Computed values

crystal  space group  theory  distance to the next valence band [eV]
C₁₃H₁₆O  #9  r²SCAN+rVV10  0.00
Ba6Bi2SbP  P21/c  r²SCAN+rVV10  0.00
Ba₂BiV₂O₇(PO₄)  #14  r2SCAN meta-GGA  0.00
SrHoCuS₃  #63  r2SCAN meta-GGA  0.00
Na₄P₄O₈N₄H₄·2H₂O  #15  r2SCAN meta-GGA  0.00
RbNdSe₂  #166  r²SCAN+rVV10  0.00
RbLuBeF₆  #11  r2SCAN meta-GGA  0.00
Rb₂Pb₂S₃  #15  r²SCAN+rVV10  0.28